Simulation summary

- WSnTe₄ (space group Cm): r2SCAN+rVV10 mean density of states in a window of roughly ±0.2 eV centred on EF 0.482 states/eV per atom
- Cu3Ga2Sb (space group P4/mmm): WC mean density of states in a window of roughly ±0.2 eV centred on EF 0.408 states/eV per atom
- NiCo₄Pd (space group P3m1): DFT (PBEsol) mean density of states in a window of roughly ±0.2 eV centred on EF 0.884 states/eV per atom, spin polarization P close to the Fermi level -62.02 %, maximum site-projected spin moment 1.719 μB, orbital magnetic moment of the most magnetic element 0.078 μB
- Ir₅Cu (space group P4/mmm), at the lattice parameters of Ni₅Cu: SCAN mean density of states in a window of roughly ±0.2 eV centred on EF 0.586 states/eV per atom